compound, space group, functional, remark, E_form [eV atom⁻¹]
Zn2MgSrH4F4, Cmmm, mBEEF, doubtful: it includes the strain energy of another functional's geometry, -1.6
Mg2SiSe4, I-42m, r²SCAN+SOC, -, -1.0